{"formula": "ordered Sr0.25Ca0.75Cu", "sg": "P3m1", "case": "uniaxial strain ε = -2% along [1-100]", "xc": "BEEF-vdW", "density of electronic states g(E) within roughly 0.2 eV on either side of the Fermi level [states/eV per atom]": 0.565}
{"formula": "Hf4Si2CN", "sg": "P-3m1", "xc": "optB86b-vdW", "density of electronic states g(E) within roughly 0.2 eV on either side of the Fermi level [states/eV per atom]": 0.342}
{"formula": "CrCo5", "sg": "Cmmm", "xc": "rev-vdW-DF2+SOC", "remark": "doubtful", "density of electronic states g(E) within roughly 0.2 eV on either side of the Fermi level [states/eV per atom]": 1.399, "highest spin magnetic moment among all atomic sites [Bohr magnetons]": 1.457, "largest magnitude of the atomic orbital moment μL [Bohr magnetons]": 0.047}
{"formula": "La2CoAg", "sg": "P21/m", "xc": "MVS", "density of electronic states g(E) within roughly 0.2 eV on either side of the Fermi level [states/eV per atom]": 0.745}
{"formula": "NbPt3", "sg": "I4/mmm", "xc": "SOGGA", "density of electronic states g(E) within roughly 0.2 eV on either side of the Fermi level [states/eV per atom]": 0.508, "average band velocity magnitude at EF [10⁵ m/s]": 4.723}
{"formula": "Ru2NiAl3", "sg": "P4/mmm", "case": "with the lattice vectors of Fe2NiAl3", "xc": "PBEsol", "density of electronic states g(E) within roughly 0.2 eV on either side of the Fermi level [states/eV per atom]": 0.510}
{"formula": "PtCu3Al6", "sg": "P3m1", "xc": "r2SCAN-L", "density of electronic states g(E) within roughly 0.2 eV on either side of the Fermi level [states/eV per atom]": 0.280}
{"formula": "NiSe2", "sg": "P-3m1", "xc": "r2SCAN+rVV10", "density of electronic states g(E) within roughly 0.2 eV on either side of the Fermi level [states/eV per atom]": 0.444, "average band velocity magnitude at EF [10⁵ m/s]": 4.670, "energy difference ΔE vs. the pyrite-type (Pa-3) polymorph [meV/atom]": -57.62}
{"formula": "Y3CoAl3Si2", "sg": "P-62m", "case": "shear strain of +3% between the [0001] and [1-100] directions", "xc": "r2SCAN", "density of electronic states g(E) within roughly 0.2 eV on either side of the Fermi level [states/eV per atom]": 0.266, "strain energy Es [meV/atom]": 5.580, "shearing stress [GPa]": 3.175}
{"formula": "Hf3Ru", "sg": "Pm-3n", "case": "on the lattice of Nb3Ru", "xc": "LDA", "density of electronic states g(E) within roughly 0.2 eV on either side of the Fermi level [states/eV per atom]": 1.113}
{"formula": "ordered Ta0.2Nb0.8N", "sg": "R-3m", "case": "at 4.5 GPa", "xc": "LDA", "density of electronic states g(E) within roughly 0.2 eV on either side of the Fermi level [states/eV per atom]": 0.467}
{"formula": "ordered SbGaSe1.5Te1.5", "sg": "P2/m", "case": "shear strain of +3.6% between the [010] and [100] directions", "xc": "HSE06+D3(BJ)", "density of electronic states g(E) within roughly 0.2 eV on either side of the Fermi level [states/eV per atom]": 0.283}
{"formula": "CsCl-type PbS", "case": "at 6 GPa", "xc": "r2SCAN+D3(BJ)", "remark": "doubtful", "density of electronic states g(E) within roughly 0.2 eV on either side of the Fermi level [states/eV per atom]": 0.320}
{"formula": "Sc2Mn2Ga2C", "sg": "C2/m", "xc": "PBEsol", "density of electronic states g(E) within roughly 0.2 eV on either side of the Fermi level [states/eV per atom]": 0.599}
{"formula": "GdAu2Si2", "sg": "P4/nmm", "xc": "r2SCAN", "density of electronic states g(E) within roughly 0.2 eV on either side of the Fermi level [states/eV per atom]": 0.284, "spin polarization near EF [%]": 1.86, "highest spin magnetic moment among all atomic sites [Bohr magnetons]": 6.803}
{"formula": "Ta2MnRu3", "sg": "P4/mmm", "xc": "mBEEF", "density of electronic states g(E) within roughly 0.2 eV on either side of the Fermi level [states/eV per atom]": 0.386, "spin polarization near EF [%]": 7.33, "highest spin magnetic moment among all atomic sites [Bohr magnetons]": 3.938}
{"formula": "BaAu2Ge", "sg": "P6_3/mmc", "case": "with the lattice vectors of BaNi2Ge", "xc": "LDA", "density of electronic states g(E) within roughly 0.2 eV on either side of the Fermi level [states/eV per atom]": 0.413}
{"formula": "Hf3SSe2Te3", "sg": "P3m1", "case": "+1.6% biaxial strain parallel to (0001), zero out-of-plane strain", "xc": "rev-vdW-DF2", "density of electronic states g(E) within roughly 0.2 eV on either side of the Fermi level [states/eV per atom]": 0.219, "strain energy Es [meV/atom]": 4.251, "average in-plane normal stress (+ tensile, − compressive) [GPa]": 1.591}
{"formula": "SrPtGa6", "sg": "P4/mmm", "xc": "WC", "density of electronic states g(E) within roughly 0.2 eV on either side of the Fermi level [states/eV per atom]": 0.316}
{"formula": "Hf2Ni2Au", "sg": "P4/mbm", "case": "-3% equibiaxial strain in (100)", "xc": "LAK", "density of electronic states g(E) within roughly 0.2 eV on either side of the Fermi level [states/eV per atom]": 0.451}
{"formula": "Sc4Si2N", "sg": "I4/mmm", "xc": "HSE06", "density of electronic states g(E) within roughly 0.2 eV on either side of the Fermi level [states/eV per atom]": 0.628}
{"formula": "W2Ta3Ni", "sg": "P4/mmm", "case": "shear strain of +2.25% between the [001] and [100] directions", "xc": "rev-vdW-DF2", "density of electronic states g(E) within roughly 0.2 eV on either side of the Fermi level [states/eV per atom]": 0.950}
{"formula": "Pt3Tl2SeS", "sg": "R3m", "xc": "HSE06", "density of electronic states g(E) within roughly 0.2 eV on either side of the Fermi level [states/eV per atom]": 0.428}
{"formula": "VSnGe", "sg": "P3112", "xc": "MS1", "density of electronic states g(E) within roughly 0.2 eV on either side of the Fermi level [states/eV per atom]": 0.432, "spin polarization near EF [%]": -5.86, "highest spin magnetic moment among all atomic sites [Bohr magnetons]": 1.050}